We ran HSE06 on r²SCAN geometries on an O atom (bonded to 2 In and 1 Zn; 3.22 Å from the defect) at an O vacancy (charge +2; the missing O was bonded to 3 In; nearest metals In at 2.3 Å, In at 2.5 Å, In at 3.0 Å, In at 3.2 Å and In at 3.5 Å) in a-InGaZnO (In:Ga:Zn = 10:1:1) (remark: such values missed their lab check; a learned potential made the glass) and found that its nuclear quadrupole coupling constant C_Q of ¹⁷O is 4.75 MHz.

When a surface Cu atom (bonded to 9 Cu, and to C of the adsorbate; 0.1 Å above the adsorbate-free surface's top heavy atom; one of 2 alike) beside the adsorbed product of the step RuCp2 → Ru(C5H5)* + C5H5* on bare Cu(111) (coverage 1.14 per nm²) is calculated with RPBE ΔSCF on r²SCAN+rVV10 geometries (remark: its lab check passed, but had no case like this; the product may have lower forms), the Cu 2p3/2 binding energy (referenced to the Fermi level, calibrated to one measured line) is 932.77 eV and the ΔBE(Cu 2p3/2) vs. the substrate peak is -0.04 eV.